First-principles data

With r²SCAN, we obtain for monoclinic BaPt₂Sb₂ (space group P2₁/m) an unscreened Drude ħω_p of 4.11 eV, a minimum principal-axis bare plasma energy ħω_p,min of 2.46 eV, a lowest volume plasmon energy Ep of 12.23 eV, a LSPR quality factor −ε′/ε″ (λ = 633 nm) of 0.23, a total solar absorptance of an opaque surface of 45 % and a light transmittance τv of a 10 nm layer of 41 %. With r²SCAN, we obtain for orthorhombic Cu₃Zn₁₃ (space group Amm2) an unscreened Drude ħω_p of 8.29 eV, a minimum principal-axis bare plasma energy ħω_p,min of 8.18 eV, a lowest volume plasmon energy Ep of 12.35 eV, a total solar absorptance of an opaque surface of 26 %, a light transmittance τv of a 10 nm layer of 10 % and a hyperbolic spectral bandwidth Δ(ħω) of 0.00 eV. With r²SCAN, we obtain for Ca2Pd4Al3 (space group Cmce) an unscreened Drude ħω_p of 3.78 eV, a minimum principal-axis bare plasma energy ħω_p,min of 3.41 eV, a lowest volume plasmon energy Ep of 12.70 eV, a LSPR quality factor −ε′/ε″ (λ = 633 nm) of 0.74, a total solar absorptance of an opaque surface of 33 % and a light transmittance τv of a 10 nm layer of 37 %. Calculations on rhombohedral Au₂Ca₃ (space group R3̄) with r²SCAN yield an unscreened Drude ħω_p of 2.96 eV, a minimum principal-axis bare plasma energy ħω_p,min of 2.82 eV, a lowest volume plasmon energy Ep of 8.01 eV, a LSPR quality factor −ε′/ε″ (λ = 633 nm) of 1.2, a total solar absorptance of an opaque surface of 31 % and a light transmittance τv of a 10 nm layer of 47 %.